Computed values

At the r²SCAN level, P at the coincidence interface of Mo(110) with O-terminated α-quartz SiO2(0001) (most stable interstitial site, one solute atom per 1.19 nm², matched at 17:6 surface cells, rotated by 4.7°, SiO2 strained by -0.9% and -4.3%) (remark: not checked against measurements; an idealized interface, with no sites tried inside the SiO2; the partner has distorted) shows a dopant or impurity segregation energy, bulk Mo substitutional site as zero (negative if trapped) of -1.50 eV.

At the ωB97M-V/SMD//B3LYP-D4 level, the aqueous cleavage of the Sn-O bond of Sn(OH)3-OZn(OH)(H2O)2 (a cluster model of an oxide of In, Ga, Zn or Sn, such as IGZO or ITO) by oxalic acid (3 further explicit waters, etchant at 1 mol/L) (remark: this method missed its lab check; includes the metal's uptake of water; the metal may hold too few waters; forms with a further bridge, which can be much lower, were left out) shows a Gibbs free energy of the reactant complex relative to the separated reactants at 25 °C of -58.8 kJ/mol and a product-complex free energy at 25 °C, referenced to the free reactants of -135.2 kJ/mol.

At the PBEsol ΔSCF on r2SCAN+rVV10 geometries level, an O atom (bonded to C) of intact adsorbed W(CO)6 on monoclinic HfO2(-111) hydroxylated to 2.3 bridged and 2.3 terminal OH groups/nm² (adsorption density 0.76 nm⁻²) (remark: its lab check passed, but had no case like this; a bond of the surface opens) shows an O 1s binding energy (referenced to the vacuum level of the adsorbate-free surface, calibrated to one measured line) of 537.89 eV and an O 1s binding energy shift relative to the substrate peak of 2.54 eV.

At the ωB97M-V/SMD//B3LYP-D4 with no outer waters level, the formation of [TiO(C3H2O4)(H2O)3] from [Ti(OH)4(H2O)2] and C3H4O4 in aqueous solution with release of 2 H2O (ligand, in any protonation state: malonate) (remark: not checked against measurements, and ωB97M-V/SMD's mean absolute error on binding constants is 8.1 log units) shows a decadic logarithm of Keq at 25 °C of 8.3 and a standard Gibbs free energy change for the reaction at 25 °C of -47.2 kJ/mol.

According to r²SCAN, slip by 1/6[11-2] on (111) in GaSb (gallium(III) antimonide) in F-43m (slip between the narrowly spaced planes (glide set), biaxial in-plane strain of +2%) (remark: not checked against measurements) has an unstable stacking fault energy γ_usf with relaxation only normal to the slip plane of 1028 mJ/m², a normalized displacement at the GSFE curve maximum, with atoms relaxed only normal to the fault plane of 0.5, a τ_max (relaxed only along the normal) of 13.32 GPa and a generalised stacking fault energy at complete slip, with relaxation restricted to the normal direction of 62.0 mJ/m².

At the r2SCAN+rVV10 level, a C atom (in C4H10Al; bonded to 2 H, C and Al, and to Ir of the surface) of reacted AlEt3 (split into C4H10Al (on Ir and O) and C2H5 (on O)) on Ir(111) surface with a 1/4 ML (2×2) oxygen overlayer in fcc hollow sites (adsorption density 0.98 nm⁻²) (remark: other products may be lower) shows a distance from C to its nearest bonded H neighbour of 1.09 angstrom, a max. C-H bond distance of 1.12 angstrom, a bond distance R(C–C) of 1.52 angstrom, a carbon–aluminum bond length of 2.25 angstrom, an adsorbate–surface C–Ir bond length of 2.21 angstrom and a perpendicular height above the outermost heavy atom of the adsorbate-free substrate of 1.2 angstrom.

According to rev-vdW-DF2//r2SCAN+rVV10, the reaction [C2F3O2]* + Hf(NMe2)4 → NMe2* + [C2F3O2]Hf(NMe2)3 (Hf(NMe2)4 = tetrakis(dimethylamido)hafnium) at a full inhibitor layer of CF3COOH (bound by CF3COOH + OH* → C2O2F3* + H2O; 3.4 per nm²) on amorphous SiO2 with 4.1 OH per nm² (1.45 nm² cell) (remark: not checked against measurements; one patch of a glass that a learned potential made; the separated products may be too high; the slab has a lower form) has a reaction energy to the fully separated products, referenced to the separated reactants of -1.14 eV.

At the LAK on r2SCAN geometries level, an O atom (bonded to 3 In and 1 Ga; to 4 In without the defect; 3.76 Å from the defect) at an O vacancy (charge +2; the missing O was bonded to 3 In and 1 Ga; nearest metals Ga at 1.9 Å, In at 2.3 Å, In at 2.5 Å, In at 2.5 Å and In at 3.4 Å) in In-Ga-O in the amorphous phase (In:Ga at. ratio 3:1) (remark: such values missed their lab check; a learned potential made the glass; includes a lasting rearrangement of the glass) shows an electric quadrupole coupling constant C_Q of the O-17 nucleus of 3.34 MHz.

At the RPBE ΔSCF on r2SCAN+rVV10 geometries level, a Ga atom (bonded to 3 C, and to Ni and 2 Al of the surface) of intact adsorbed GaEt3 on bare NiAl (110) substrate (adsorption density 1.08 nm⁻²) (remark: not checked against measurements; at best metastable, as a reacted form is lower) shows a core-level Ga 2p3/2 binding-energy shift (relative to Ga bonded to 3 C in gaseous GaEt3, after adding the adsorbate-free surface's work function) of -2.02 eV.

At the r2SCAN+rVV10 level, vacancy-compensated Ga-doped Pca2₁ Hf0.5Zr0.5O2, Ga on 6.25% of cation sites and vacancies on 1.56% of O sites ((001) film, biaxial strain ε = 0%, one quasi-random cation arrangement in a Hf15Zr15Ga2O63 cell) shows a crystal density of 8.082 g/cm3 and an effective polar phonon frequency of 292 cm^-1.

According to r2SCAN+rVV10, silicon atom replacing molybdenum in a free-standing MoSi2N4 monolayer (remark: such values missed their lab check) has a (-/2-) charge transition level above the VBM of 1.70 eV, a (-/2-) charge transition level below the CBM of 0.21 eV and a defect level ε(-1/-2) with respect to the vacuum level of -3.78 eV.

According to ωB97M-V, the gas-phase reaction InI3 + H2O → InI2(OH) + HI has an absolute value of the TS imaginary frequency of 107 cm^-1, a TS O-H bond distance (cleaving bond) of 1.932 angstrom, a TS In-I bond distance (cleaving bond) of 3.137 angstrom, an I···H separation in the TS structure for the nascent bond of 1.642 angstrom and an In···O separation in the TS structure for the nascent bond of 2.016 angstrom.

According to PBE0-D3(BJ)//ωB97X-D3(BJ), the process e⁻ + W(CO)4(PF3) → W(CO)3(PF3)⁻ + CO (DEA, gas phase) (remark: not checked against measurements) has a 0 K thermochemical limit for the reaction of -0.10 eV.

According to r2SCAN+rVV10, the reaction BuPO3H2 → O2P(OH)Bu* + H* (by O-H scission; BuPO3H2 = butylphosphonic acid) on amorphous WO3 with 4.1 × 10¹⁴ OH/cm² (model of W native oxide) (lateral cell area: 1.46 nm²) (remark: this method missed its lab check on barriers; a lower path may exist; one patch of a glass that a learned potential made) has a transition-state energy relative to the adsorbed state of 0.42 eV and an ETS − E(separated reactants) of -1.24 eV.

At the RPBE//rev-vdW-DF2 level, the reaction Al(CH3)BrCl(a) → Al(CH3)Br(a) + Cl(a) on Al-terminated γ-TiAl(110) shows a barrier height from the adsorbed reactant to the transition state of 0.21 eV and an apparent activation barrier, referenced to the gas-phase reactant of -0.76 eV.

At the LAK on r2SCAN geometries level, an H atom (neighbours In at 1.92 Å (which has 6 O), In at 1.98 Å (5 O); nearest O at 2.46 and 2.51 Å) at interstitial H (charge -1; as H on metal; nearest metals In at 1.9 Å, In at 2.0 Å, Ga at 2.8 Å, Ga at 3.0 Å and In at 3.3 Å) in amorphous In-Ga-Zn-O (In:Ga:Zn = 2:2:1) (remark: such values missed their lab check, which had only other elements; a learned potential made the glass; usually not the lowest form at this charge) shows a quadrupolar coupling C_Q(²H) of -0.033 MHz and an asymmetry parameter η of the electric field gradient tensor of 0.84.